Computed values

crystal  case  functional  remark  IAO-derived net atomic charge q(Si) in the ground state [e]
SiO₂/Si₃N₄  Si atom (bonded to 1 O at 1.62 Å and 3 N at 1.75 to 1.77 Å; 3.6 Å from the defect's centre; 1.6 Å into the amorphous Si3N4 from the interface) at an N vacancy with added Cl (charge 0; 1.9 Å into the amorphous SiO2 from the interface) in a stack  hybrid DFT (HSE06)  one small model of the interface; atoms move off their sites  1.55